{"compound": "orthorhombic O5TiY2", "system": "N_{O} center, on the 4c site with fractional coordinates (0.27, 0.25, 0.38)", "method": "HSE06", "remark": "further charges may be stable", "transition level ε(3+/2+) measured from the VBM [eV]": 1.33, "transition level ε(3+/2+) measured down from the CBM [eV]": 3.86, "transition level ε(2+/1+) measured from the VBM [eV]": 1.70, "transition level ε(2+/1+) measured down from the CBM [eV]": 3.48, "transition level ε(1+/0) measured from the VBM [eV]": 1.92, "transition level ε(1+/0) measured down from the CBM [eV]": 3.27}
{"compound": "Ba2Ge", "space_group": "Pnma", "system": "N_{Ge} center", "method": "HSE06", "remark": "further charges may be stable", "transition level ε(1+/0) measured from the VBM [eV]": 0.31, "transition level ε(1+/0) measured down from the CBM [eV]": 0.00}
{"compound": "Ga4HgSb4Te", "space_group": "R3m", "system": "H_{i} center", "method": "r2SCAN+rVV10 with HSE06 band edges", "transition level ε(1+/1−) measured from the VBM [eV]": 0.28, "transition level ε(1+/1−) measured down from the CBM [eV]": 0.29}
{"compound": "wurtzite-stannite Cu2HgS4Si", "system": "Dy_{Hg} center", "method": "HSE06", "remark": "further charges may be stable; 4f levels left out", "transition level ε(1+/0) measured from the VBM [eV]": 1.59, "transition level ε(1+/0) measured down from the CBM [eV]": 0.05}
{"compound": "AlO4SiTl", "space_group": "Pnma", "system": "O_{i} center", "method": "HSE06", "remark": "further charges may be stable", "transition level ε(2+/0) measured from the VBM [eV]": 1.01, "transition level ε(2+/0) measured down from the CBM [eV]": 3.81, "transition level ε(0/2−) measured from the VBM [eV]": 2.65, "transition level ε(0/2−) measured down from the CBM [eV]": 2.17}
{"compound": "Cl2Hg2O2Sr", "space_group": "P2_1/c", "system": "Hg_{Sr} center", "method": "DD-RSH-CAM", "remark": "further charges may be stable", "transition level ε(2+/0) measured from the VBM [eV]": 1.09, "transition level ε(2+/0) measured down from the CBM [eV]": 3.18}
{"compound": "CLi2N2", "space_group": "I4/mmm", "system": "vanadium on the Li site", "method": "HSE06", "transition level ε(2+/1+) measured from the VBM [eV]": 1.33, "transition level ε(2+/1+) measured down from the CBM [eV]": 3.57, "transition level ε(1+/0) measured from the VBM [eV]": 3.45, "transition level ε(1+/0) measured down from the CBM [eV]": 1.44, "transition level ε(0/1−) measured from the VBM [eV]": 4.09, "transition level ε(0/1−) measured down from the CBM [eV]": 0.81}
{"compound": "AlO6Y3", "space_group": "Cmc2_1", "system": "Al_{Y} center, Wyck. 8b, frac. coords. 0.19 0.39 0.04", "method": "HSE06", "transition level ε(2+/0) measured from the VBM [eV]": 1.05, "transition level ε(2+/0) measured down from the CBM [eV]": 5.02, "transition level ε(0/2−) measured from the VBM [eV]": 5.36, "transition level ε(0/2−) measured down from the CBM [eV]": 0.71}
{"compound": "Ba2O6SrW", "space_group": "R-3", "system": "vanadium on the W site", "method": "r2SCAN with HSE06 band edges", "transition level ε(2+/1+) measured from the VBM [eV]": 0.75, "transition level ε(2+/1+) measured down from the CBM [eV]": 3.69, "transition level ε(1+/1−) measured from the VBM [eV]": 1.59, "transition level ε(1+/1−) measured down from the CBM [eV]": 2.85, "transition level ε(1−/2−) measured from the VBM [eV]": 3.76, "transition level ε(1−/2−) measured down from the CBM [eV]": 0.68}
{"compound": "HgP2", "space_group": "Pna2_1", "system": "Se_{P} center, Wyckoff position 4a (0.01, 0.73, 0.15)", "method": "HSE06", "transition level ε(1+/1−) measured from the VBM [eV]": 1.49, "transition level ε(1+/1−) measured down from the CBM [eV]": 0.43}
{"compound": "B2CsO6Ta", "space_group": "Pmn2_1", "system": "N_{O} center, Wyckoff position 2a (0, 0.48, 0.74)", "method": "HSE06", "transition level ε(1+/0) measured from the VBM [eV]": 0.80, "transition level ε(1+/0) measured down from the CBM [eV]": 4.14, "transition level ε(0/1−) measured from the VBM [eV]": 2.42, "transition level ε(0/1−) measured down from the CBM [eV]": 2.52}
{"compound": "Cu3Ga3Se8Si", "space_group": "P-4", "system": "F_{Se} center, Wyckoff site 4h, x = 0.25, y = 0.25, z = 0.39", "method": "HSE06", "transition level ε(1+/0) measured from the VBM [eV]": 1.36, "transition level ε(1+/0) measured down from the CBM [eV]": 0.62, "transition level ε(0/1−) measured from the VBM [eV]": 1.76, "transition level ε(0/1−) measured down from the CBM [eV]": 0.22}
{"compound": "AgInTe3Zn", "space_group": "Cm", "system": "v_{In} center", "method": "HSE06", "remark": "further charges may be stable", "transition level ε(2−/3−) measured from the VBM [eV]": 0.68, "transition level ε(2−/3−) measured down from the CBM [eV]": 0.34}
{"compound": "Mg2S2SeZn", "space_group": "Cmc2_1", "system": "H_{i} center", "method": "r2SCAN with HSE06 band edges", "transition level ε(1+/1−) measured from the VBM [eV]": 2.19, "transition level ε(1+/1−) measured down from the CBM [eV]": 1.62}
{"compound": "3R-CuLaO2", "system": "H_{i} center", "method": "r2SCAN with HSE06 band edges", "remark": "further charges may be stable", "transition level ε(1+/0) measured from the VBM [eV]": 1.98, "transition level ε(1+/0) measured down from the CBM [eV]": 1.88, "transition level ε(0/1−) measured from the VBM [eV]": 2.36, "transition level ε(0/1−) measured down from the CBM [eV]": 1.51}
{"compound": "Ba2Se2Te", "space_group": "I4/mmm", "system": "v_{Se} center", "method": "r2SCAN+rVV10 with HSE06 band edges", "remark": "further charges may be stable", "transition level ε(2+/0) measured from the VBM [eV]": 0.16, "transition level ε(2+/0) measured down from the CBM [eV]": 1.81}
{"compound": "ZnSc2S4", "space_group": "Fd-3m", "system": "F on S's site", "method": "r2SCAN with HSE06 band edges", "transition level ε(1+/0) measured from the VBM [eV]": 1.55, "transition level ε(1+/0) measured down from the CBM [eV]": 0.02}
{"compound": "rutile SnO2", "space_group": "P42/mnm", "system": "Sn vacancy", "method": "PBE0", "remark": "v_Sn(0) can rearrange into a lower defect; the host may rearrange around v_Sn(0); the host may rearrange around v_Sn(-1); v_Sn can rearrange into a lower defect", "transition level ε(0/1−) measured from the VBM [eV]": 2.31}
{"compound": "Ca2LaNbO6", "space_group": "Pc", "system": "La on Nb's site", "method": "HSE06", "remark": "further charges may be stable", "transition level ε(3+/2+) measured from the VBM [eV]": 0.24, "transition level ε(3+/2+) measured down from the CBM [eV]": 4.86, "transition level ε(2+/2−) measured from the VBM [eV]": 1.47, "transition level ε(2+/2−) measured down from the CBM [eV]": 3.63}
{"compound": "CuAlGeS4", "space_group": "I-4", "system": "Ge on Al's site", "method": "r2SCAN with HSE06 band edges", "transition level ε(1+/0) measured from the VBM [eV]": 1.99, "transition level ε(1+/0) measured down from the CBM [eV]": 0.98, "transition level ε(0/1−) measured from the VBM [eV]": 2.17, "transition level ε(0/1−) measured down from the CBM [eV]": 0.81}
{"compound": "monoclinic ZrO2", "space_group": "P21/c", "system": "interstitial Zr", "method": "r2SCAN with HSE06 band edges", "remark": "further charges may be stable", "transition level ε(4+/3+) measured from the VBM [eV]": 2.81, "transition level ε(4+/3+) measured down from the CBM [eV]": 2.40, "transition level ε(3+/2+) measured from the VBM [eV]": 3.48, "transition level ε(3+/2+) measured down from the CBM [eV]": 1.73, "transition level ε(2+/1+) measured from the VBM [eV]": 3.93, "transition level ε(2+/1+) measured down from the CBM [eV]": 1.27}
{"compound": "Bi2CaO4", "space_group": "C2/m", "system": "O_{i} center", "method": "HSE06", "transition level ε(2+/0) measured from the VBM [eV]": 0.93, "transition level ε(2+/0) measured down from the CBM [eV]": 1.98, "transition level ε(0/1−) measured from the VBM [eV]": 1.28, "transition level ε(0/1−) measured down from the CBM [eV]": 1.63, "transition level ε(1−/2−) measured from the VBM [eV]": 1.47, "transition level ε(1−/2−) measured down from the CBM [eV]": 1.44}
{"compound": "Sr2YAg5S6", "space_group": "C2/m", "system": "Ag vacancy, site 4i at 0.35 0 0.04", "method": "DD-RSH-CAM", "transition level ε(0/1−) measured from the VBM [eV]": 0.06, "transition level ε(0/1−) measured down from the CBM [eV]": 2.70}
{"compound": "scheelite-type CaO4Se", "system": "Li_{i} center", "method": "HSE06", "remark": "further charges may be stable", "transition level ε(1+/0) measured from the VBM [eV]": 4.55, "transition level ε(1+/0) measured down from the CBM [eV]": 1.23}
{"compound": "Ba2HfO4", "space_group": "I4/mmm", "system": "v_{Ba} center", "method": "r2SCAN with HSE06 band edges", "transition level ε(1−/2−) measured from the VBM [eV]": 1.07, "transition level ε(1−/2−) measured down from the CBM [eV]": 3.79}
{"compound": "α-quartz O2Si", "space_group": "P3_221", "system": "nearest-neighbor C_{Si}–Cu_{i} pair", "method": "HSE06", "remark": "C_Si–Cu_i(-2) can rearrange into a lower defect; the host may rearrange around C_Si–Cu_i(-2); some electrons of C_Si–Cu_i(-2) may be the host's own; C_Si–Cu_i(-3) can rearrange into a lower defect; the host may rearrange around C_Si–Cu_i(-3); some electrons of C_Si–Cu_i(-3) may be the host's own; C_Si–Cu_i(-3) may not be converged; C_Si–Cu_i can rearrange into a lower defect", "transition level ε(2−/3−) measured from the VBM [eV]": 7.71, "transition level ε(2−/3−) measured down from the CBM [eV]": 0.08}
{"compound": "AlBaFO4Sr2", "space_group": "I4/mcm", "system": "Ni_{Al} center", "method": "DD-RSH-CAM", "transition level ε(1+/0) measured from the VBM [eV]": 0.87, "transition level ε(1+/0) measured down from the CBM [eV]": 7.00, "transition level ε(0/1−) measured from the VBM [eV]": 3.23, "transition level ε(0/1−) measured down from the CBM [eV]": 4.63, "transition level ε(1−/2−) measured from the VBM [eV]": 7.20, "transition level ε(1−/2−) measured down from the CBM [eV]": 0.66}
{"compound": "cubic O3Y2", "space_group": "Ia-3", "system": "nearest-neighbor Ca_{Y}–Hf_{Y} pair", "method": "HSE06", "transition level ε(1+/0) measured from the VBM [eV]": 0.40, "transition level ε(1+/0) measured down from the CBM [eV]": 5.26, "transition level ε(0/1−) measured from the VBM [eV]": 5.40, "transition level ε(0/1−) measured down from the CBM [eV]": 0.26}
{"compound": "4H-CSi", "space_group": "P6_3mc", "system": "nearest-neighbor B_{C}–v_{Si} pair", "method": "r2SCAN", "remark": "B_C–v_Si(-2) can rearrange into a lower defect; B_C–v_Si can rearrange into a lower defect", "transition level ε(2−/3−) measured from the VBM [eV]": 2.30}
{"compound": "Ba4O10Zr3", "space_group": "I4/mmm", "system": "Cl_{O} center, 4e (0, 0, 0.21)", "method": "r2SCAN with HSE06 band edges", "remark": "further charges may be stable", "transition level ε(1+/0) measured from the VBM [eV]": 4.68, "transition level ε(1+/0) measured down from the CBM [eV]": 0.00}
{"compound": "Zr3O3N2", "space_group": "Cm", "system": "interstitial N", "method": "DD-RSH-CAM", "remark": "further charges may be stable", "transition level ε(1−/3−) measured from the VBM [eV]": 3.13, "transition level ε(1−/3−) measured down from the CBM [eV]": 1.46}
{"compound": "CdCs2Se8Sn3", "space_group": "P2_12_12_1", "system": "v_{Se} center, Wyckoff position 4a (0.03, 0.87, 0.46)", "method": "DD-RSH-CAM", "remark": "further charges may be stable", "transition level ε(2+/0) measured from the VBM [eV]": 0.68, "transition level ε(2+/0) measured down from the CBM [eV]": 1.92}